Computed values

With hybrid DFT (HSE06), we obtain for Heusler ScPd₂Sn [Fm3̄m] (r2SCAN lattice parameters and atomic positions) a ballistic conductance per unit area across the (001) plane of 0.513 ×10¹⁵ S/m², a ballistic conductance per unit area across the (110) plane of 0.554 ×10¹⁵ S/m² and a ballistic conductance per unit area across the (111) plane of 0.572 ×10¹⁵ S/m².
With harmonic transition-state theory on RPBE//rev-vdW-DF2, we obtain for Al(CH₃)(ad) + H(ad) → Al(ad) + CH₄(ad) on Al/Rh-terminated RhAl(110) a base-10 logarithm of the per-site forward rate constant in s⁻¹ at 200 °C and unit coverages of -8.1, a base-10 logarithm of the per-site forward rate constant in s⁻¹ at 300 °C and unit coverages of -4.5, a base-10 logarithm of the per-site forward rate constant in s⁻¹ at 400 °C and unit coverages of -1.9 and a log10 of the reverse rate constant in s⁻¹ at 300 °C, per site at unit coverages of 1.0.